| Compound | Functional | Remark | φ_Bn [eV] | φ_Bp [eV] |
|---|---|---|---|---|
| Pt3Zn on 4H-SiC(000-1) | r2SCAN with HSE06 band edges | this method failed its lab check | 1.02 | 2.11 |